Calculated properties

[r²SCAN] Zr2O [Pbcn, No. 60]: heat of formation = -1.98 eV/atom
[B3LYP] Ba7TiW8O32 [P1, No. 1]: heat of formation = -2.84 eV/atom
[r2SCAN+rVV10] Pb2CdI6 [P-31m, No. 162]: heat of formation = -0.71 eV/atom
[r²SCAN] LaPd2Al3 [P6/mmm, No. 191]: heat of formation = -0.88 eV/atom
[r²SCAN] HfRuSi [Ima2, No. 46]: heat of formation = -0.99 eV/atom
[r2SCAN+rVV10] RbNa5Bi2 [P3m1, No. 156]: heat of formation = -0.47 eV/atom
[r2SCAN+rVV10] Pd2PtBi [Pmma, No. 51]: heat of formation = -0.18 eV/atom
[r²SCAN] Ti2PdN [P63/mmc, No. 194]: heat of formation = -1.25 eV/atom
[r²SCAN] TaNbO4 [C2/m, No. 12]: heat of formation = -2.82 eV/atom
[HSE] Lu2MnTiO6 [P21/c, No. 14]: heat of formation = -3.19 eV/atom
[r²SCAN] Sr2CoRu3Si4 [P-4m2]: heat of formation = -0.65 eV/atom
[r²SCAN] Hf4GeC2 [Cmcm, No. 63]: heat of formation = -0.90 eV/atom
[r²SCAN] Ba2Hf7O16 [R-3, No. 148]: heat of formation = -3.73 eV/atom
[r²SCAN] Sc2Pd21P6 [Fm-3m]: heat of formation = -0.64 eV/atom
[r2SCANh] LaGa28Al3O48 [P1, No. 1]: heat of formation = -2.25 eV/atom
[r²SCAN] ZrZn [Pm-3m, No. 221]: heat of formation = -0.32 eV/atom
[r2SCAN+U] O3-KCrO2: heat of formation = -2.13 eV/atom
[r²SCAN] Zn2Ga2O5 [Pbca, No. 61]: heat of formation = -1.75 eV/atom
[r²SCAN] Os2TaAl [Fm-3m, No. 225]: heat of formation = -0.65 eV/atom
[r2SCAN0] Sc8SnSi7O28 [Cm, No. 8]: heat of formation = -3.41 eV/atom
[r2SCAN+rVV10] Ag8Hg16In7RhSe32 [P1, No. 1]: heat of formation = -0.31 eV/atom
[r2SCAN+rVV10] InGaAl2O6 [Cm]: heat of formation = -2.63 eV/atom
[r2SCAN+rVV10] ScHfSb [P4/nmm]: heat of formation = -0.77 eV/atom
[r2SCAN+rVV10] Ru11IrO48 [C2, No. 5]: heat of formation = -0.65 eV/atom
[r²SCAN] Ag2ZnIn2S5 [C2221, No. 20]: heat of formation = -0.65 eV/atom
[HSE06+D3] HgCd4S5 [I-4, No. 82]: heat of formation = -0.64 eV/atom
[r²SCAN] FeB2 [Pnma, No. 62]: heat of formation = -0.14 eV/atom
[r²SCAN] Zr4PbC3 [R-3m, No. 166]: heat of formation = -0.90 eV/atom
[r²SCAN] Ti12Ga3Ge [P-6m2, No. 187]: heat of formation = -0.37 eV/atom
[r2SCAN+rVV10] Y2SnTe [I41/amd, No. 141]: heat of formation = -1.30 eV/atom
[r²SCAN] Zr5C3As2 [R-3m, No. 166]: heat of formation = -1.12 eV/atom
[r2SCAN+rVV10] AgGaGeSe4 [I-4, No. 82]: heat of formation = -0.44 eV/atom